{"compound": "a-Al2O3 surface covered with fluorine at 7.2 atoms/nm²", "system": "tricarbonyl(trimethylenemethane)ruthenium adsorbed on a full inhibitor layer of (dimethylamino)trimethylsilane (bound by SiMe3(NMe2) → SiMe3(NMe2)*; 0.9 per nm²), cell footprint 1.11 nm²", "method": "transition-state theory on r2SCAN+rVV10", "remark": "not checked against measurements; one patch of a glass that a learned potential made; the slab has a lower form; with estimated vibrations", "Arrhenius activation energy of molecular desorption (250 °C) [eV]": 0.79, "log10 of the prefactor of molecular desorption in s⁻¹ (250 °C)": 17.6, "log10 of the rate constant of molecular desorption in s⁻¹ (150 °C)": 8.1, "log10 of the rate constant of molecular desorption in s⁻¹ (250 °C)": 9.9, "log10 of the rate constant of molecular desorption in s⁻¹ (350 °C)": 11.2}
{"compound": "a-HfO2 surface covered with fluorine at 6.7 atoms/nm²", "system": "MoO2Cl2 adsorbed, cell footprint 1.19 nm²", "method": "transition-state theory on r2SCAN+rVV10", "remark": "not checked against measurements; includes a rearrangement of the surface; one patch of a glass that a learned potential made; the slab has a lower form", "Arrhenius activation energy of molecular desorption (250 °C) [eV]": 1.39, "log10 of the prefactor of molecular desorption in s⁻¹ (250 °C)": 17.9, "log10 of the rate constant of molecular desorption in s⁻¹ (150 °C)": 1.4, "log10 of the rate constant of molecular desorption in s⁻¹ (250 °C)": 4.6, "log10 of the rate constant of molecular desorption in s⁻¹ (350 °C)": 6.7, "log10 of the rate constant of molecular desorption in s⁻¹ (450 °C)": 8.2}
{"compound": "β-Si3N4(0001) with 6.0 OH and 6.0 NH per nm²", "system": "MoCl5 adsorbed on a full inhibitor layer of bis(dimethylamino)dimethylsilane (bound by SiMe2(NMe2)2 + H* → SiC4H12N* + C2H7N; 2.0 per nm²), 1.50 nm² cell", "method": "transition-state theory on optB88-vdW//r2SCAN+rVV10", "remark": "not checked against measurements; the slab has a lower form; with estimated vibrations", "Arrhenius activation energy of molecular desorption (400 °C) [eV]": 0.64, "log10 of the rate constant of molecular desorption in s⁻¹ (250 °C)": 10.3, "log10 of the rate constant of molecular desorption in s⁻¹ (400 °C)": 11.8, "log10 of the rate constant of molecular desorption in s⁻¹ (550 °C)": 12.6}
{"compound": "SiOCH model surface of methylated a-SiO2 (2.8 Si-CH3/nm², 1.4 OH/nm²)", "system": "bis(N,N'-diisopropylacetamidinato)cobalt adsorbed, cell footprint 1.45 nm²", "method": "transition-state theory on HSE06-D3(BJ)//r2SCAN+rVV10", "remark": "not checked against measurements; one patch of a glass that a learned potential made; the slab may have a lower form", "Arrhenius activation energy of molecular desorption (250 °C) [eV]": 1.11, "log10 of the rate constant of molecular desorption in s⁻¹ (150 °C)": 7.0, "log10 of the rate constant of molecular desorption in s⁻¹ (250 °C)": 9.5, "log10 of the rate constant of molecular desorption in s⁻¹ (350 °C)": 11.2, "log10 of the rate constant of molecular desorption in s⁻¹ (450 °C)": 12.4}